a mean-field microkinetic model on rev-vdW-DF2 (worse than guessing on published processes) gives the Zr(N(CH3)2)4-then-SiH3Cl thermal ALD process for ZrSi2 on Si-terminated ZrSi2(021) (axes c < a < b) (doses: 10 Pa for 2 s then 100 Pa for 10 s, with 5 s purges) (remark: this model missed its lab check; growth from the precursor alone may be false; the model has no sink for the precursor's carbon, so any that stays limits growth; saturation is unsure, as dense layers rebuild the surface; no growth of ZrSi2, with solid C favoured; that may be false, as this functional puts deposition too far uphill) a net Si GPC at 100 °C of 0.00 atoms/nm² and a net Zr GPC at 100 °C of 0.00 atoms/nm². a mean-field microkinetic model on optB88-vdW//rev-vdW-DF2 (worse than guessing on published processes) predicts that the TiI4/SiH3CH3 thermal ALD process for TiSi2 on Si-terminated C49 TiSi2(021) (a < c < b setting) (doses: 10 Pa for 2 s then 100 Pa for 10 s, with 5 s purges) (remark: this model missed its lab check; saturation is unsure, as dense layers rebuild the surface; no growth of TiSi2, with solid C favoured; that may be false, as this functional puts deposition too far uphill; not yet steady) has a net Si GPC at 300 °C of 0.00 atoms/nm² and a net Ti GPC at 300 °C of 0.00 atoms/nm².